First-principles data

TaWN (P31m) was studied in rSCAN (remark: doubtful: it includes the strain energy of another functional's geometry), where its enthalpy of formation equals -0.58 eV/atom.
AgInSe2 (Pmn21) was studied in r2SCAN meta-GGA, where its enthalpy of formation equals -0.47 eV/atom. Experiment gives AgInSe2 (I-42d) a formation enthalpy of -241.8 kJ/mol, or -0.6265 eV/atom.
Ti3MoRu2 (No. 123) was studied in DFT-LDA (remark: doubtful: it includes the strain energy of another functional's geometry), where its enthalpy of formation equals -0.51 eV/atom.
Cu2HfP2 (No. 164) was studied in RPA@r2SCAN, where its enthalpy of formation equals -0.64 eV/atom.
Ti2C (No. 227) was studied in r2SCAN meta-GGA, where its enthalpy of formation equals -0.80 eV/atom.
Within r2SCAN meta-GGA, Mo2N (Pnnm) is found to have an enthalpy of formation of -0.31 eV/atom. Measurements on Mo2N (phase not stated) find a formation enthalpy of -19.5 kcal/mol (298.15 K, combustion calorimetry).
CuIn (C2/m) was studied in OFR2 (remark: doubtful: it includes the strain energy of another functional's geometry), where its enthalpy of formation equals 0.02 eV/atom.
Within DFT-LDA, Nb4AlSiN2 (No. 187) (remark: doubtful: it includes the strain energy of another functional's geometry) is found to have an enthalpy of formation of -1.03 eV/atom.